With PBE0-D3(BJ), we obtain for the gas-phase reaction TiCp2Me2 + HF → TiCp2MeF + CH4 an absolute wavenumber of the transition state's imaginary normal mode of 514 cm⁻¹, a TS F-H bond distance (cleaving bond) of 1.098 angstrom, a TS Ti-C bond distance (cleaving bond) of 2.387 angstrom, a C-H distance of the forming bond at the TS of 1.425 angstrom and a Ti-F distance of the forming bond at the TS of 2.480 angstrom.
Calculations on a C atom (in C2H5Zn; bonded to 2 H, C and Zn) of reacted ZnEt2 (split into C2H5Zn (on As) and C2H5 (on Ga)) on clean GaAs(110) surface (at a coverage of 0.74/nm²) with r²SCAN+rVV10 (remark: other products may be lower) yield a r(C-H) of 1.10 angstrom, a bond distance R(C–C) of 1.53 angstrom, a r(C-Zn) of 1.95 angstrom and a height along the surface normal, measured from the adsorbate-free slab's topmost heavy atom of 2.3 angstrom.
With r2SCAN, we obtain for trigonal SiO<sub>2</sub> in P3<sub>1</sub>21, #152 (α-quartz polymorph, unconfined uniaxial compression parallel to [0001]) (remark: not checked against measurements; in r2SCAN an instability sets in before the peak) a compressive σ<sub>ideal</sub> (Cauchy stress, first peak) of 16.2 GPa, a compressive engineering strain at peak stress of 19 % and a normalised ideal strength σ<sub>id</sub>/E of 0.155.
Calculations on near-interfacial H_i defect in an a-HfO<sub>2</sub>/a-InGaZn<sub>4</sub>O<sub>7</sub> stack (depth of 6.4 Å in amorphous InGaZn<sub>4</sub>O<sub>7</sub> from interface 2, 1 O neighbor(s) in charge state +1, 1 Ga neighbor(s) in charge state -1) with HSE06 (remark: one site in one model; one charge is only metastable; this method missed its lab check; includes rebonding) yield a configuration coordinate displacement ΔQ for the +1/0 transition of 17.3 amu^½ Å.